Q: What does r2SCAN give for Ti5Ta4W2 in P-1?
A: The nearest-neighbour Ti–W distance is 2.69 angstrom and the nearest-neighbour Ta–W distance is 2.71 angstrom.

Q: What does r2SCAN give for YZrGa in I4/mmm?
A: The nearest-neighbour Zr–Ga distance is 2.94 angstrom and the nearest-neighbour Y–Ga distance is 3.09 angstrom.